Calculated properties

C54 TiSi2 in Fddd, P on Ti's site | r2SCAN (remark: not checked against measurements) | defect relaxation volume: 5.1 Å^3 | biaxial strain coefficient of the formation energy, (001) plane, tensile strain positive: -71 meV/% | strain coefficient of the formation energy for uniaxial stress along [100], tension positive: 42 meV/%